At the RPBE//r2SCAN+rVV10 level, the reaction SiMe3(NMe2) → C5H14NSi* + H* (by C-H scission; SiMe3(NMe2) = (dimethylamino)trimethylsilane) on bare WC(0001), ending in W (in-plane cell area 0.88 nm²) (remark: not checked against measurements) shows a reaction energy with the products still adsorbed and the surface annealed, referenced to the separated reactants of -0.73 eV.